DFT (r2SCAN) run on Cs₂F₅NaNbO in I4mm finished: enthalpy of formation = -3.06 eV/atom
DFT (r2SCAN) run on CoNi₃TaZr in Cc finished: density of states within about 0.4 eV of the Fermi energy = 1.012 states/eV per atom, ΔE vs. R3m order = 1.451 meV per atom
DFT (r2SCAN) run on CoNb in Pm-3m finished: cell volume per atom = 14.6 Å3/atom
WC run on CFSr in C2/m, -1.5% isotropic strain within the (001) plane finished: effective mass of electrons = 0.81 m0
TASK run on Cd4HgS4Te in Imm2 (remark: doubtful) finished: hole effective mass (harmonic mean over directions) = 0.412 m0
DFT-PBEsol run on NiO₄V in C2/m finished: net magnetic moment μ = 0.09 μB/atom
DFT (LDA) run on Ti₂U in Fd3̄m (remark: without LO-TO splitting) finished: highest-frequency Γ mode without LO–TO splitting = 305 cm⁻¹
DFT (r2SCAN) run on La₂LiNiSi₄ in Amm2 finished: density of states within about 0.2 eV of the Fermi energy = 0.277 states/eV per atom
hybrid DFT (HSE06) run on MoSe₂Te₁₀Ti₄W in Cm, -2% strain applied along the [010] axis finished: density of states within about 0.4 eV of the Fermi energy = 0.488 states/eV per atom
DFT-PBEsol run on In₆Rh₄Sc₃Zr₃ in Amm2, 16 GPa finished: density of states within about 0.4 eV of the Fermi energy = 0.543 states/eV per atom
LDA+U run on C₂CuF₆O₆S₂ in P1̄, -0.5% strain applied along the [010] axis finished: largest atomic spin magnetic moment = 0.713 μ_B
MS1 run on K2HgCl4 in C2/m finished: effective mass of electrons = 0.52 m0